First-principles data

AlZnY2 (space group P4/mmm), (110) slab, 5.0 Å film | DFT-PBEsol | surface energy γ: 1.23 J m-2
NiAgCu5 (space group I4mm), (100) surface, 6.6 Å film | DFT (LDA) (remark: doubtful: it includes the strain energy of another functional's geometry) | surface energy γ: 2.00 J m-2